CaCoTi₂O₆ [P4₂/nmc, #137]
functional: r²SCAN+U
V/N: 10.6 Å³/atom

AlHfTe [P4/nmm]
functional: r²SCAN+D4
V/N: 21.7 Å³/atom

ZnCrO₄ [Cmcm, #63]
functional: r2SCAN
V/N: 11.9 Å³/atom

In3GaO6 [R-3]
functional: HSE06
V/N: 12.2 Å³/atom

ZnPt₃O₇ [R3̄, #148]
functional: r2SCAN
V/N: 12.0 Å³/atom

Ta₄ReSi₂As [I4/mcm, #140]
functional: PBEsol
V/N: 15.3 Å³/atom

KMn₂FeO₆ [Cmcm, #63]
functional: r²SCAN+U
V/N: 14.0 Å³/atom

ScWMoB₆ [R3m, #160]
functional: r2SCAN
V/N: 9.3 Å³/atom

HgAsP [Pna21]
functional: r2SCAN
V/N: 25.1 Å³/atom

B₂AsP [P4̄m2, #115]
functional: HSE06
V/N: 12.5 Å³/atom

Zr₄Al₅C₇ [P6₃/mmc, #194]
functional: r²SCAN+rVV10
V/N: 12.0 Å³/atom

Sr₂GaIrAsO₃ [P4/nmm, #129]
functional: PBEsol
V/N: 15.3 Å³/atom

LiLaSn [F4̄3m, #216]
functional: r2SCAN
V/N: 27.0 Å³/atom

Cs₂LiNi₃RhTe₆ [R3̄m, #166]
functional: r²SCAN+rVV10
V/N: 27.5 Å³/atom

K₂MgSiTe₄ [I4̄2m, #121]
functional: r²SCAN+rVV10
V/N: 32.2 Å³/atom

Ti₂Nb₆B [Cmcm, #63]
functional: PBEsol
V/N: 15.8 Å³/atom